Simulation summary

interstitially dissolved hydrogen just under the stepped (321) face of molybdenum, energetically most favourable site 2.15–4.3 Å into the slab, at 1.8 H atoms per square nanometre by RPBE on rescaled rev-vdW-DF2 geometries -> dissolution energy of hydrogen (reference: 0.5 H2 gas, negative means exothermic) 0.66 eV